Computed values

NaPt (P-6m2) by DFT (r2SCAN) -> modulus of rigidity (G) 42 GPa, E 110 GPa
Tl8Al4Si2Te3Se11 (P1, No. 1) by r²SCAN+rVV10 -> modulus of rigidity (G) 12 GPa, E 32 GPa
Zr4TaMoC2N2 (Pmma, No. 51) by DFT (r2SCAN) -> modulus of rigidity (G) 153 GPa, E 377 GPa
K3Rh9In3Sn8 (R-3m, No. 166) by r²SCAN+rVV10 -> modulus of rigidity (G) 23 GPa, E 60 GPa
Mg3Sb2As2O6F6 (Fmm2, No. 42) by r²SCAN+rVV10 -> modulus of rigidity (G) 40 GPa, E 102 GPa
CaHg2Cd2O4(OH)Cl (C2/m, No. 12) by r²SCAN+rVV10 -> modulus of rigidity (G) 14 GPa, E 37 GPa
GdGaTiO5 (Pbam, No. 55) by r²SCAN+U -> modulus of rigidity (G) 87 GPa, E 224 GPa
KCdAlP2 (P2/m, No. 10) by DFT (r2SCAN) -> modulus of rigidity (G) 30 GPa, E 73 GPa
Na2WO4 (Cmcm) by DFT (r2SCAN) -> modulus of rigidity (G) 20 GPa, E 52 GPa
CrGeTe2 (P4/mmm, No. 123) by r²SCAN+rVV10 -> modulus of rigidity (G) 40 GPa, E 99 GPa
Zr19C16As4 (C2/m, No. 12) by DFT (r2SCAN) -> modulus of rigidity (G) 132 GPa, E 323 GPa
Y2Zr5O13 (P1) by DFT (r2SCAN) -> modulus of rigidity (G) 87 GPa, E 229 GPa
Ti2MnFe (Fm-3m, No. 225) by DFT (r2SCAN) -> modulus of rigidity (G) 46 GPa, E 110 GPa
GaZrF7 (P2_1/c, No. 14) by DFT (r2SCAN) -> modulus of rigidity (G) 61 GPa, E 150 GPa
Ru3Pt (R-3m, No. 166), NSP calculation by DFT (r2SCAN) -> modulus of rigidity (G) 144 GPa, E 374 GPa
Ti2Ta2Nb3B4C4 (Immm, No. 71) by DFT (r2SCAN) -> modulus of rigidity (G) 192 GPa, E 469 GPa
AuTa14C7S14 (R-3, No. 148) by DFT (r2SCAN) -> modulus of rigidity (G) 27 GPa, E 71 GPa
ZnInGaSnN4 (P-42_1m, No. 113) by DFT (r2SCAN) -> modulus of rigidity (G) 72 GPa, E 188 GPa
CdAl4As2S4 (C222, No. 21) by r²SCAN+rVV10 -> modulus of rigidity (G) 28 GPa, E 72 GPa
Na7GdBe8GaO4(AsO4)7 (C2) by DFT (r2SCAN) -> modulus of rigidity (G) 39 GPa, E 99 GPa
PrSi2 (I4_1/amd, No. 141) by DFT (r2SCAN) -> modulus of rigidity (G) 33 GPa, E 89 GPa
Ca16Hf15TeO48 (P1, No. 1) by DFT (r2SCAN) -> modulus of rigidity (G) 91 GPa, E 230 GPa
Cu2O3 (R-3c, No. 167) by r²SCAN+U -> modulus of rigidity (G) 97 GPa, E 251 GPa
Mo3O4 (I4_1/amd, No. 141) by r²SCAN+U -> modulus of rigidity (G) 45 GPa, E 122 GPa